NaAgTaNbO$_6$ (#146) by MACE-MPA-0 (machine-learned potential) => K$_0$ 77 GPa
half-Heusler lithium zinc arsenide (#216) by PBE+D3(BJ) => K$_0$ 61 GPa
Na2TaNbO6 (Fm-3m) by DFT (PBE) => K$_0$ 188 GPa
ZrTaNb$_4$N$_6$ (#156) by MACE-MPA-0 (machine-learned potential) => K$_0$ 377 GPa
AgBiCl$_4$ (#12) by PET-MAD-S 1.6+D3(BJ) (machine-learned potential) => K$_0$ 18 GPa
cubic tantalum nitride by DFT (PBE) => K$_0$ 332 GPa [observed: TaN (phase not stated): bulk modulus 288 GPa]
Hf2TiMoSi2 (P21/m) by MACE-MPA-0 (machine-learned potential) => K$_0$ 177 GPa
CuPt-ordered Ga$_{0.5}$Al$_{0.5}$As by GFN1-xTB (tight binding) => K$_0$ 51 GPa
NbTeF2 (P4/mmm) by DFT (PBE) => K$_0$ 82 GPa
SnSi$_2$Ge$_3$ (#119) by DFT (PBEsol) => K$_0$ 70 GPa
gold (#225) by DFT (PBEsol) => K$_0$ 174 GPa [observed: bulk modulus 167 GPa]
wurtzite aluminum arsenide (#186) by DFT (PBEsol) => K$_0$ 72 GPa [observed: AlAs (zincblende, F-43m): bulk modulus 77 GPa]
Al4Sb3As (P-43m) by PET-MAD-S 1.6 (machine-learned potential) => K$_0$ 54 GPa
GaAlSb2 (Ima2) by PET-OMAD-S (machine-learned potential) => K$_0$ 48 GPa
cesium (#229) by DFT-LDA => K$_0$ 6 GPa [observed: bulk modulus 2 GPa (300 K)]
HfVC (#156) by MACE-MPA-0 (machine-learned potential) => K$_0$ 150 GPa
ordered CoNiSi$_{3.5}$Ge$_{0.5}$ (#42) by PET-OMat-S (machine-learned potential) => K$_0$ 147 GPa
Ni$_3$Cu$_3$Sn$_2$ (#25) by MACE-MPA-0 (machine-learned potential) => K$_0$ 132 GPa
LuBiAl$_2$O$_6$ (#123) by DFT-LDA => K$_0$ 225 GPa
CdHg4S5 (Imm2) by Stillinger-Weber (force field) => K$_0$ 67 GPa
FePtB$_2$ (#38) by PET-OMat-S (machine-learned potential) => K$_0$ 232 GPa
Ni3N4 (Fd-3m), on the lattice of Ni3O4 by DFT (PBEsol) => K$_0$ 217 GPa
MnCrP$_2$ (#164) by PET-OMat-S (machine-learned potential) => K$_0$ 153 GPa
LiInC$_{12}$ (#191) by DFT (PBEsol) => K$_0$ 106 GPa
rock-salt SrS (Fm-3m) by AM05 => K$_0$ 50 GPa [observed: bulk modulus 58 GPa]
B2 BeCo by MACE-MPA-0 (machine-learned potential) => K$_0$ 170 GPa
Cs$_4$SnS$_4$ (#215) by PET-MAD-S 1.6 (machine-learned potential) => K$_0$ 15 GPa
Co2WCrO8 (P2) by SevenNet-l3i5 (machine-learned potential) => K$_0$ 212 GPa
Ta$_2$WN$_3$ (#189) by DFT (PBE) => K$_0$ 314 GPa
YScInN$_3$ (#44) by MACE-MPA-0 (machine-learned potential) => K$_0$ 172 GPa
antimony trisulfide (#166) by SevenNet-l3i5+D3(BJ) (machine-learned potential) => K$_0$ 50 GPa [observed: Sb2S3 (Pnma): bulk modulus 26.9 GPa]
B1 indium arsenide by WC => K$_0$ 72 GPa [observed: bulk modulus 40.6 GPa (6-coordinate, high-pressure phase)]